Crystal  Symmetry  Case  Method  Result
δ′-Ti2N(001) surface  -  6.6 Å film  PBEsol  surface energy 2.13 J/m²
MgCdZn3Se5  Imm2  (100) surface, 4.1 Å film  BLYP  electron affinity 2.95 eV